Simulation summary

When IrCo₅ (space group No. 8) is calculated with r²SCAN, the density of states within about 0.2 eV of the Fermi energy is 0.820 states/eV per atom, the electron spin polarization in an energy window around EF is -47.84 % and the largest on-site spin moment is 1.878 μ_B. When the (001) facet of oP10-chromium tetraboride (slab thickness = 8.5 Å) is calculated with LDA, the density of states within about 0.2 eV of the Fermi energy is 0.306 states/eV per atom, the electron spin polarization in an energy window around EF is -3.23 % and the largest on-site spin moment is 1.023 μ_B. We ran r²SCAN on the (010) surface of Sc3Cu (space group Immm) (7.1 Å film) and found that its density of states within about 0.2 eV of the Fermi energy is 1.681 states/eV per atom. We ran GGA-PBEsol on the (110) surface of SmRh (space group Pm-3m) (9.7 Å film) and found that its density of states within about 0.2 eV of the Fermi energy is 5.177 states/eV per atom, its electron spin polarization in an energy window around EF is 85.21 % and its largest on-site spin moment is 5.553 μ_B. We ran WC on the (101) facet of ThCr2Si2-type BaRh₂As₂ (slab thickness = 3.8 Å) and found that its density of states within about 0.2 eV of the Fermi energy is 1.140 states/eV per atom. We ran HSE on a (100)-oriented slab of Mg₃Pt₇ (~14 Å slab cut parallel to {110} of the cubic parent structure, with Cd occupying the outermost Mg sites) and found that its density of states within about 0.2 eV of the Fermi energy is 0.422 states/eV per atom. When the (100) facet of Pt₄Pd₄Bi (space group No. 139) (slab thickness = 16.9 Å) is calculated with GGA-PBEsol, the density of states within about 0.2 eV of the Fermi energy is 1.160 states/eV per atom. We ran GGA-PBEsol on a (110)-oriented slab of Zr₂MnRh (approximately 11 Å thick, with Ti on the outermost Mn sites) and found that its density of states within about 0.2 eV of the Fermi energy is 0.945 states/eV per atom, its electron spin polarization in an energy window around EF is 15.30 % and its largest on-site spin moment is 0.768 μ_B.